Computed values

C7H5Br2NO2 (P-1, No. 2), at 1 GPa
functional: r²SCAN+D3(BJ)-ATM
remark: doubtful
CBM effective mass: 5.22 m₀

Zn2BePbS4 (P3m1, No. 156)
functional: HSE06
CBM effective mass: 1.14 m₀